Calculated properties

monoclinic SrMg6Zn3 intermetallic [P21/m, monoclinic] by r²SCAN -> ρ × λ (worst axis) 23.5 ×10⁻¹⁶ Ω m²
tetragonal Ca2NiAl4Sn2 intermetallic [I4/mmm, tetragonal] by r²SCAN -> ρ × λ (worst axis) 56.5 ×10⁻¹⁶ Ω m²
tetragonal Zr2Cu2Ag intermetallic [P4/mbm, tetragonal] by r²SCAN -> ρ × λ (worst axis) 18.4 ×10⁻¹⁶ Ω m²
Ba3Ca5 [R-3m] by r²SCAN -> ρ × λ (worst axis) 764 ×10⁻¹⁶ Ω m²
monoclinic gold tin antimonide (Au3SnSb) [P21/m, monoclinic] by r²SCAN+rVV10 -> ρ × λ (worst axis) 32.7 ×10⁻¹⁶ Ω m²
monoclinic lanthanum zinc germanide (La3Zn4Ge2) [C2/m, monoclinic] by r²SCAN -> ρ × λ (worst axis) 61.7 ×10⁻¹⁶ Ω m²
monoclinic Fe3Co4 intermetallic [Cm, monoclinic] by r²SCAN -> ρ × λ (worst axis) 8.58 ×10⁻¹⁶ Ω m², degree of spin polarization of the current 70 %
orthorhombic Y3Zn intermetallic [Cmcm, orthorhombic] by r²SCAN -> ρ × λ (worst axis) 71.4 ×10⁻¹⁶ Ω m²
rhombohedral LaPd4In2Ga intermetallic [R-3m, rhombohedral] by r²SCAN -> ρ × λ (worst axis) 27.5 ×10⁻¹⁶ Ω m²
tetragonal Ti2RhZn intermetallic [P4/mmm, tetragonal] by r²SCAN -> ρ × λ (worst axis) 12.3 ×10⁻¹⁶ Ω m²
V5Co [Cmmm] by r²SCAN -> ρ × λ (worst axis) 8.81 ×10⁻¹⁶ Ω m², degree of spin polarization of the current -12 %
orthorhombic YbSc2Bi intermetallic [Cmcm, orthorhombic] by r²SCAN+rVV10 -> ρ × λ (worst axis) 172 ×10⁻¹⁶ Ω m²
monoclinic Nb4CN [C2/m, monoclinic] by r²SCAN -> ρ × λ (worst axis) 12.7 ×10⁻¹⁶ Ω m²
orthorhombic ScAg5Zn6 intermetallic [Immm, orthorhombic] by r²SCAN -> ρ × λ (worst axis) 16.1 ×10⁻¹⁶ Ω m²
tetragonal Sr2Au4Sn3Bi intermetallic [P-4m2, tetragonal] by r²SCAN -> ρ × λ (worst axis) 28.2 ×10⁻¹⁶ Ω m²
HfTi2Ru [P4/mmm] by r²SCAN -> ρ × λ (worst axis) 14.2 ×10⁻¹⁶ Ω m²
orthorhombic Fe6Rh5Ir intermetallic [Immm, orthorhombic] by r²SCAN -> ρ × λ (worst axis) 11.6 ×10⁻¹⁶ Ω m², degree of spin polarization of the current 49 %
orthorhombic Au5ZnGa intermetallic [Cmcm, orthorhombic] by r²SCAN -> ρ × λ (worst axis) 13.9 ×10⁻¹⁶ Ω m²
monoclinic yttrium tin selenide (YSn3Se6) [P21/m, monoclinic] by r²SCAN+rVV10 -> ρ × λ (worst axis) 150 ×10⁻¹⁶ Ω m²
orthorhombic YSc2Ni intermetallic [Immm, orthorhombic] by r²SCAN -> ρ × λ (worst axis) 14.6 ×10⁻¹⁶ Ω m²
FeNiPd4 [C2/m] by r²SCAN -> ρ × λ (worst axis) 12.4 ×10⁻¹⁶ Ω m², degree of spin polarization of the current 37 %
tetragonal TaPd2Pt5 intermetallic [I4/mmm, tetragonal] by r²SCAN -> ρ × λ (worst axis) 21.6 ×10⁻¹⁶ Ω m²
YHf4S8 [R-3m] by r²SCAN -> ρ × λ (worst axis) 75.5 ×10⁻¹⁶ Ω m²
hexagonal Ti4GeN3 [P63/mmc, hexagonal] by r²SCAN -> ρ × λ (worst axis) 14.0 ×10⁻¹⁶ Ω m²